First-principles data

An O atom (bonded to 3 In and 1 Ga; 2.95 Å from the defect) at an O vacancy holding one H (charge +1; as H on metal; the missing O was bonded to 3 In; nearest metals In at 2.0 Å, In at 2.0 Å, In at 2.2 Å, Ga at 3.5 Å and Zn at 3.7 Å) in amorphous In-Ga-Zn oxide (In:Ga:Zn = 3:1:2) was studied in r²SCAN (remark: such values missed their lab check; a learned potential made the glass; the sign means little, as η is near 1), where its quadrupole coupling C_Q of ¹⁷O equals -1.67 MHz and its field-gradient asymmetry η equals 0.99. Within r²SCAN, an O atom (bonded to 1 In and 2 Ga; 3.01 Å from the defect) at interstitial H (charge -1; as a hydroxyl; nearest metals Zn at 2.5 Å, Ga at 2.8 Å, In at 2.9 Å, Zn at 3.0 Å and Ga at 3.1 Å) in non-crystalline InGaZnO₄ formed by cooling at 270 kelvin per picosecond (remark: such values missed their lab check; a learned potential made the glass; metals trap two of the electrons, and in HSE06 such forms are almost never as stable as charge +1; includes a lasting rearrangement of the glass) is found to have a quadrupole coupling C_Q of ¹⁷O of 5.07 MHz and a field-gradient asymmetry η of 0.33. Within LAK on r²SCAN geometries, an O atom (bonded to 2 In and 1 Ga; 3.93 Å from the defect) at interstitial H (charge -1; as a hydroxyl; nearest metals Ga at 2.3 Å, In at 2.5 Å, Ga at 2.6 Å, In at 2.8 Å and Ga at 2.9 Å) in a-In–Ga–Zn–O with cation ratio In:Ga:Zn = 1:2:1 (remark: such values missed their lab check; a learned potential made the glass; it may ionize in a larger cell; metals trap two of the electrons, and in HSE06 such forms are almost never as stable as charge +1; includes a lasting rearrangement of the glass) is found to have a quadrupole coupling C_Q of ¹⁷O of 4.27 MHz. Within LAK on r²SCAN geometries, an O atom (of a hydroxyl; neighbours Zn at 1.99 Å (which has 4 O), Ga at 2.10 Å (5 O); H at 0.981 Å; 0.98 Å from the defect) at interstitial H (charge -1; as a hydroxyl; nearest metals Zn at 2.3 Å, Ga at 2.4 Å, Ga at 2.4 Å, In at 2.8 Å and In at 3.2 Å) in amorphous In-Ga-Zn oxide (In:Ga:Zn = 1:3:2) (remark: such values missed their lab check; a learned potential made the glass; metals trap two of the electrons, and in HSE06 such forms are almost never as stable as charge +1; includes a lasting rearrangement of the glass) is found to have a quadrupole coupling C_Q of ¹⁷O of -5.39 MHz and a field-gradient asymmetry η of 0.67. An O atom (bonded to 1 In, 1 Ga and 2 Zn at 1.91 to 2.13 Å) in amorphous In-Ga-Zn oxide (In:Ga:Zn = 2:1:1) (defect-free, quenched sample 5) was studied in r²SCAN (remark: such values missed their lab check; a learned potential made the glass; the sign means little, as η is near 1), where its quadrupole coupling C_Q of ¹⁷O equals 2.58 MHz and its field-gradient asymmetry η equals 0.99. An O atom (bonded to 1 In, 1 Ga and 2 Zn; 3.80 Å from the defect) at interstitial H (charge +1; as a hydroxyl; nearest metals Ga at 2.5 Å, In at 2.5 Å, In at 2.6 Å, Ga at 2.7 Å and In at 2.8 Å) in a-In–Ga–Zn–O with cation ratio In:Ga:Zn = 4:2:3 was studied in r²SCAN (remark: such values missed their lab check; a learned potential made the glass), where its quadrupole coupling C_Q of ¹⁷O equals -2.62 MHz and its field-gradient asymmetry η equals 0.37. Within HSE06 on r²SCAN geometries, an O atom (bonded to 3 In and 1 Zn; 3.67 Å from the defect) at interstitial H (charge +1; as a hydroxyl; nearest metals In at 2.7 Å, In at 2.8 Å, In at 2.9 Å, In at 3.0 Å and In at 3.1 Å) in amorphous In-Ga-Zn oxide (In:Ga:Zn = 4:1:1) (remark: such values missed their lab check; a learned potential made the glass; includes a lasting rearrangement of the glass) is found to have a quadrupole coupling C_Q of ¹⁷O of -1.94 MHz. Within LAK on r²SCAN geometries, an O atom (bonded to 1 In and 2 Ga; to 2 In and 1 Ga without the defect; 3.92 Å from the defect) at an O vacancy holding one H (charge -1; as H on metal; the missing O was bonded to 3 Ga; nearest metals Ga at 2.1 Å, Ga at 2.2 Å, Ga at 2.3 Å, Ga at 3.1 Å and Ga at 3.7 Å) in amorphous ternary oxide containing indium and gallium in a mole ratio of 1 to 5 (remark: such values missed their lab check; a learned potential made the glass; metals trap two of the electrons, and in HSE06 such forms are almost never as stable as charge +1; includes a lasting rearrangement of the glass) is found to have a quadrupole coupling C_Q of ¹⁷O of 5.02 MHz.